Calculated properties

cubic BeF₃Na in P2₁3, #198, gap: HSE06 by the Bethe-Salpeter equation (on r2SCAN's bands, from HSE06's gap) => E_opt (lowest bright exciton, band gap from HSE06) 7.31 eV